LDA gives Y-substituted wurtzite AlN (33.3% cation-site substitution) ((0001) film, -3% biaxial strain, one Al32Y16N48 SQS) (remark: the same calculation in r2SCAN+rVV10 missed its lab check) an εxx^∞ (x ⊥ c) of 5.68 and an electronic dielectric constant along [0001] of 5.74.

HSE06 predicts that GaN (wurtzite), Mg content 4.17% and Si content 4.17% of cation sites (fully relaxed, single Ga44Mg2Si2N48 SQS) (remark: the same calculation in r2SCAN+rVV10 missed its lab check) has an εxx^∞ (x ⊥ c) of 5.00 and an electronic dielectric constant along [0001] of 5.14.

r2SCAN+rVV10 gives In-substituted wurtzite AlN (33.3% cation-site substitution) ((0001) film, +2% biaxial strain, one Al32In16N48 SQS) (remark: this method missed its lab check) an εxx^∞ (x ⊥ c) of 5.11 and an electronic dielectric constant along [0001] of 5.27.

PBEsol predicts that GaN (wurtzite), Be content 8.33% and Sn content 8.33% of cation sites (fully relaxed, single Ga40Be4Sn4N48 SQS) (remark: the same calculation in r2SCAN+rVV10 missed its lab check) has an εxx^∞ (x ⊥ c) of 6.10 and an electronic dielectric constant along [0001] of 6.38.

r²SCAN gives GaN (wurtzite), Mg content 37.5% and W content 12.5% of cation sites (fully relaxed, single Ga24Mg18W6N48 SQS) (remark: the same calculation in r2SCAN+rVV10 missed its lab check; the gap is narrow, which makes responses unsure) an εxx^∞ (x ⊥ c) of 6.10 and an electronic dielectric constant along [0001] of 6.50.

PBEsol gives AlN (wurtzite), Zn content 8.33% and V content 4.17% of cation sites (fully relaxed, single Al42Zn4V2N48 SQS) (remark: the same calculation in r2SCAN+rVV10 missed its lab check) an εxx^∞ (x ⊥ c) of 5.09 and an electronic dielectric constant along [0001] of 5.35.

PBEsol predicts that wurtzite ZnO with Cd on 4.17% of the cation sites (stress-free, one quasi-random Zn46Cd2O48 cell) (remark: the same calculation in r2SCAN+rVV10 missed its lab check) has an εxx^∞ (x ⊥ c) of 5.47 and an electronic dielectric constant along [0001] of 5.50.

r²SCAN predicts that wurtzite GaN with B on 16.7% of the cation sites ((0001) film at +3% biaxial strain, one quasi-random Ga40B8N48 cell) (remark: the same calculation in r2SCAN+rVV10 missed its lab check) has an εxx^∞ (x ⊥ c) of 5.60 and an electronic dielectric constant along [0001] of 5.51.